First-principles data

Formula  Space group  System  Theory  Remark  Result
full-Heusler TiPd₂Sn  -  Co-on-Pd substitution (Co_Pd), 1 out of 16  DFT-PBEsol  -  density of states within about 0.4 eV of the Fermi level 0.628 states/eV per atom
Hf₂Ti₂Cr₃N₇  R3m  C-on-N substitution (C_N) (site 6 of 7), C doping level: 14.3%  N12  -  density of states within about 0.4 eV of the Fermi level 0.342 states/eV per atom; spin polarisation near the Fermi level -19.68 %; net spin moment of the cell 6.016 μB; largest spin moment on one atom 2.171 μB
Hf₄Al₃  Cmmm  -  LAK  -  density of states within about 0.4 eV of the Fermi level 0.405 states/eV per atom
LaIr₂Ga₂  P4/nmm  neutral vacancy on the Ir sublattice (V_Ir) (4-fold site), simulation box of 30 atoms  DFT-r2SCAN  -  density of states within about 0.4 eV of the Fermi level 0.546 states/eV per atom
Zr15TaAu4C8As4  P3m1  -  DFT-HSE06  -  density of states within about 0.4 eV of the Fermi level 0.412 states/eV per atom
CsCl-type cobalt monoaluminide  -  -  DFT-r2SCAN  -  density of states within about 0.4 eV of the Fermi level 0.447 states/eV per atom
FeTi2Si2  C2/m  Sb substituting for Si (next to 3 Fe, 1 Si and 5 Ti), 1 in 12  DFT-PBEsol  doubtful: the average over energy may be far from the value at the Fermi level itself, and can even change the other way  density of states within about 0.4 eV of the Fermi level 0.677 states/eV per atom
HfTa₂WSi₂  Fmm2  -  DFT-r2SCAN  -  density of states within about 0.4 eV of the Fermi level 0.563 states/eV per atom; shear modulus (Hill average) 119.0 GPa; Young's modulus (Hill average) 302.2 GPa; Poisson's ratio (Hill average) 0.270; longitudinal speed of sound in a polycrystal 5.305 km/s; transverse speed of sound in a polycrystal 2.980 km/s